First-principles data

With r2SCAN+rVV10, we obtain for a (0 1 0)-oriented La4N2O3 surface in No. 12 (3.7 Å film) a surface energy σ of 1.01 J/m².

With LDA, we obtain for a (10-11)-oriented V7Co6 surface in No. 166 (4.0 Å film) (remark: doubtful: it includes the strain energy of another functional's geometry) a surface energy σ of 3.44 J/m².